Calculated properties

With r²SCAN, we obtain for the P_Si–Be_Si center in 4H-CSi (in its lowest form at each charge) (remark: not checked against measurements) a P_min (q = 0), lowest principal value of the elastic dipole tensor Pij (P > 0 for expansion) of -6.9 eV, an intermediate eigenvalue of the elastic dipole tensor in charge state 0 (positive for lattice expansion) of -3.5 eV and a largest principal value of the elastic dipole tensor in charge state 0 (positive for lattice expansion) of -2.6 eV.